Simulation summary

Within rev-vdW-DF2, monoclinic WInOBr$_{4}$ (space group C2/m, monoclinic) (-4.5% biaxial strain in the (100) plane) (remark: doubtful) is found to have a strain energy of 56.38 meV/atom.
Within r2SCAN+rVV10, tetragonal ordered Ga$_{0.2}$Al$_{0.8}$As (space group I$\bar{4}$m2, tetragonal) (remark: doubtful) is found to have a m$_{e}$* of 0.32 mₑ.